Simulation summary

Formula  Symmetry  Theory  Electron effective mass [m0]
rhombohedral HfV₃S₆  R3̄  r²SCAN-L  1.57